At the r2SCAN+U level, KSr2Ni2O6 (C2) shows a crystallographic density D_x of 5.05 g/cm^3 and an E_compound − E_competing phases of 54 meV/atom.